Computed values

formula; space group; functional; shear modulus of elasticity [GPa]; elastic modulus [GPa]
cubic BeRh6Ce2; Fm-3m; r2SCAN; 54; 148